When La incorporated on the Y sublattice (5-fold site) in C5 Y4 (space group Pbam, No. 55) (site fraction 1/16) is calculated with DFT-HSE06, the energy of substitution is 0.47 eV. When Zn incorporated on the Cu sublattice in stannite Cu2HgGeS4 (site fraction 1/8) is calculated with DFT-r2SCAN, the energy of substitution is 0.06 eV. We ran DFT (LDA) on Pb incorporated on the Al sublattice in Al2 Co1 (space group P4/mmm, No. 123) (site fraction 1/16) (remark: doubtful: it includes the strain energy of another functional's geometry) and found that its energy of substitution is 1.96 eV. When In incorporated on the Ge sublattice (site 1 of 2) in Ge1 S2 (space group Fdd2, No. 43) (site fraction 1/12) is calculated with DFT-HSE06 (remark: doubtful: it includes the strain energy of another functional's geometry), the energy of substitution is 1.39 eV. When Ga incorporated on the Si sublattice (9-fold site) in La1 Pd6 Si4 (space group P-6m2, No. 187) (site fraction 1/12) is calculated with DFT-HSE06, the energy of substitution is -0.17 eV. When P substituting for Se in Sc5Se4 (space group I4/m) (1 in 12) is calculated with DFT-r2SCAN, the energy of substitution is 0.17 eV. We ran r²SCAN+D3(BJ)-ATM on Ta incorporated on the W sublattice in N2 W1 (space group Fd-3m, No. 227) (site fraction 1/8) and found that its energy of substitution is -0.07 eV. We ran PET-OMat-S (machine-learned potential) on Mn substituting for Cu in IrCuAl6 (space group P4/mmm) (1 in 4) and found that its energy of substitution is -0.75 eV. We ran DFT-PBEsol on Ni incorporated on the Fe sublattice in Co1 Cr1 Fe1 O4 (space group Imma, No. 74) (site fraction 1/4) (remark: not the ground state; doubtful) and found that its energy of substitution is 0.70 eV. When Br incorporated on the Te sublattice (site 3 of 3) in Te3 Zr1 (space group P2_1/m, No. 11) (site fraction 1/24) is calculated with rMS-RPBEl (remark: doubtful: it includes the strain energy of another functional's geometry), the energy of substitution is -0.34 eV. We ran GAM on Li substituting for Ag (site 6 of 6) in Ag2Cu (space group P3m1) (1 in 24) (remark: doubtful: it includes the strain energy of another functional's geometry) and found that its energy of substitution is 0.01 eV. When B incorporated on the N sublattice (site 2 of 5) in N8 Ti5 Zr3 (space group F222, No. 22) (site fraction 1/16) is calculated with DFT-PBEsol, the energy of substitution is 2.70 eV. When Se substituting for O in pyrite-type PbO2 (space group Pa-3) (1 in 16) is calculated with MACE-MPA-0 (machine-learned potential), the energy of substitution is 2.45 eV. We ran DFT-r2SCAN on Zr incorporated on the Hf sublattice in Hf1 Pd1 Sn1 (space group P6_3mc, No. 186) (site fraction 1/12) and found that its energy of substitution is -0.36 eV. We ran PET-MAD-S 1.6 (machine-learned potential) on Cd incorporated on the W sublattice in hexagonal WN (space group P-6m2, No. 187) (site fraction 1/18) and found that its energy of substitution is 0.78 eV. We ran mBEEF on Sb incorporated on the Ge sublattice in Ge1 Ir1 Ti1 (space group P-6m2, No. 187) (site fraction 1/12) (remark: doubtful: it includes the strain energy of another functional's geometry) and found that its energy of substitution is 1.01 eV. When vanadium incorporated on the Mo sublattice (site 1 of 2) in Hg2 Mo2 O7 (space group P-1, No. 2) (site fraction 1/8) is calculated with r²SCAN+rVV10+SOC (remark: doubtful: it includes the strain energy of another functional's geometry), the energy of substitution is 0.75 eV. When Zr incorporated on the vanadium sublattice in Cs1 N2 V1 (space group Fd-3m, No. 227) (site fraction 1/8) is calculated with r²SCAN+rVV10, the energy of substitution is 0.71 eV. When Nb incorporated on the Zr sublattice in N2 Sc3 Sn2 Zr1 (space group P3m1, No. 156) (site fraction 1/4) is calculated with MACE-MPA-0 (machine-learned potential), the energy of substitution is 0.85 eV. We ran PET-OMat-S (machine-learned potential) on Br substituting for Te in PtSeTe (space group C2/m) (1 in 12) and found that its energy of substitution is 0.16 eV. When Cd incorporated on the Zr sublattice (6-fold site) in Zr3AlC2 MAX phase (site fraction 1/18) is calculated with r²SCAN+SOC, the energy of substitution is 5.77 eV. When W incorporated on the Hf sublattice in Ge2 Hf1 Nb1 Ni1 (space group C2/m, No. 12) (site fraction 1/6) is calculated with r²SCAN+SOC (remark: doubtful: it includes the strain energy of another functional's geometry), the energy of substitution is 2.59 eV. When Mg substituting for Bi in tetragonal zircon BiVO4 (space group I41/amd) (1 in 6) is calculated with DFT-HSE06 (remark: doubtful: it includes the strain energy of another functional's geometry), the energy of substitution is -0.07 eV. When Sb incorporated on the Si sublattice in wurtz-stannite MgCu2SiSe4 (site fraction 1/4) is calculated with DFT (LDA) (remark: doubtful: it includes the strain energy of another functional's geometry), the energy of substitution is 1.73 eV.